According to HSE06 ΔSCF on r2SCAN geometries, a Ga vacancy adjacent to an As-on-Ga antisite (V(Ga)–As(Ga)) in zinc-blende gallium arsenide (charge -1, atom: As with 4 As at 2.49 to 2.51 Å, part of the defect) (remark: such values missed their lab check; one k-point can split like atoms by about 0.3 eV) has a ΔBE(As 3d) vs. defect-free bulk of 1.59 eV.
According to r2SCAN ΔSCF, As on B's site in cubic BAs [F-43m] (charge +2, atom: As with 4 As at 2.35 Å, part of the defect) (remark: such values missed their lab check) has a ΔBE(As 3d) vs. defect-free bulk of 1.74 eV, an initial-state contribution to the As 3d core-level shift relative to the perfect crystal of 2.14 eV and a final-state relaxation contribution to the As 3d BE shift from the perfect-lattice value of -0.40 eV.
At the PBEsol ΔSCF on r2SCAN geometries level, H at an interstitial site adjacent to a Ga vacancy (H(i)–V(Ga)) in CuAu-I ordered InGaAs2 (In and Ga in alternate (001) planes (the real alloy is mostly random), charge -2, atom: As with 1 Ga at 2.42 Å and 2 In at 2.60 Å, 2.3 Å from the defect) (remark: such values missed their lab check; one k-point can split like atoms by about 0.3 eV) shows a ΔBE(As 3d) vs. defect-free bulk of -0.90 eV.
At the r2SCAN ΔSCF on HSE06 geometries level, an As atom (bonded to 2 Ga at 2.42 to 2.49 Å and 2 In at 2.64 to 2.66 Å; 4.0 Å from the defect's centre; 7.8 Å into the In0.5Ga0.5As from the interface) at an As vacancy (charge +1; 7.9 Å into the In0.5Ga0.5As from the interface) in a stack of Al2O3 on the cation-terminated In0.5Ga0.5As(001) surface (remark: atoms' shifts narrowly missed their lab check; one small model of the interface; the alloy is an ordered stand-in) shows an As 3d core-level shift (CLS) referenced to the same atom in the defect-free cell of 0.41 eV.